Task: estimate the ωB97M-V/SMD//B3LYP-D4 with no outer waters result for the uncharged aqueous species [Cu(C₇H₅O₂)(H₂O)₂] (T-shaped, singlet, ligand bound by 1 carboxyl O; ligand, in any protonation state: benzoate).
Answer: Cu–O(carboxyl) Wiberg bond index 0.23, lowest Cu–H2O bond order (Wiberg) 0.05 and max. WBI(Cu–OH2) 0.17